DFT results

We ran optB86b-vdW on r2SCAN geometries on Au migration by the interstitial mechanism in WSi2 (I4/mmm) (remark: not checked against measurements; may not be converged with the cell's size) and found that its solution energy at the highest saddle point, relative to bulk Au is 7.57 eV.
We ran DFT-r2SCAN on interstitial Ag (Agᵢ) diffusion in titanium diboride (TiB₂) (P6/mmm, No. 191) (remark: not checked against measurements; may not be converged with the cell's size) and found that its solution energy at the highest saddle point, relative to bulk Ag is 13.97 eV.
When interstitial Co (Coᵢ) diffusion in tungsten (W) (Pm3̄n, No. 223) is calculated with PBEsol on r2SCAN geometries (remark: not checked against measurements), the solution energy at the highest saddle point, relative to bulk Co is 5.10 eV.
When Li migration by the interstitial mechanism in Ti2N (P42/mnm) is calculated with DFT-r2SCAN (remark: not checked against measurements), the solution energy at the highest saddle point, relative to bulk Li is 3.63 eV.
When interstitial Si (Siᵢ) diffusion in niobium metal (Nb) (Im3̄m, No. 229) is calculated with DFT-r2SCAN (remark: not checked against measurements), the solution energy at the highest saddle point, relative to bulk Si is 1.60 eV.
When interstitial Ta (Taᵢ) diffusion in molybdenum disilicide (MoSi₂) (I4/mmm, No. 139) is calculated with DFT-r2SCAN (remark: not checked against measurements; may not be converged with the cell's size), the solution energy at the highest saddle point, relative to bulk Ta is 9.04 eV.
When interstitial Cu (Cuᵢ) diffusion in zirconium (Zr) (P6₃/mmc, No. 194) is calculated with optB86b-vdW on r2SCAN geometries (remark: not checked against measurements; a lower path may be missing), the solution energy at the highest saddle point, relative to bulk Cu is 1.76 eV.
We ran optB86b-vdW on r2SCAN geometries on interstitial Co (Coᵢ) diffusion in zirconium diboride (ZrB₂) (P6/mmm, No. 191) (remark: not checked against measurements; may not be converged with the cell's size) and found that its solution energy at the highest saddle point, relative to bulk Co is 7.52 eV.